Computed values

MEAM (force field) predicts that MnNi5 intermetallic [P-62m, No. 189] has an average volume per atom of 11.2 Å^3/atom.
r²SCAN predicts that TiTaNiAu [P4mm] has an average volume per atom of 15.4 Å^3/atom.